DFT results

formula & case & method & remark & E$_{seg}$ vs. substitutional solute in bulk WSi$_{2}$ (E$_{seg}$ < 0: segregation favored) [eV] \\
\hline
Ru substituting for W at the (211) twin boundary in C11b WSi2 & substituting for W 1.6 Å from the boundary plane, one solute atom per 0.85 nm² & DFT (r2SCAN) & not checked against measurements & -0.74 \\
P substituting for Si at the coincidence interface of tetragonal WSi2(110) with Si-terminated 3C-SiC(111) & substituting on the most open Si site, one solute atom per 0.71 nm², matched at 4:9 surface cells, rotated by 0.2°, SiC strained by -1.7% and -2.5% & DFT (r2SCAN) & not checked against measurements; an idealized interface, with no sites tried inside the SiC & -1.16 \\